{"compound": "V5In4", "space_group": "I4/mmm", "method": "PET-OMat-S (machine-learned potential)", "Voigt–Reuss–Hill shear modulus [GPa]": 30.89, "VRH Young's modulus [GPa]": 84.77, "elastic stiffness c11 [GPa]": 149.1, "elastic stiffness c12 [GPa]": 75.81, "elastic stiffness c13 [GPa]": 102.4, "elastic stiffness c33 [GPa]": 137.1}
{"compound": "RbICl6", "space_group": "R-3m", "method": "r2SCAN", "remark": "doubtful: two programs disagree under PBEsol", "average volume per atom [Å³/atom]": 31.1}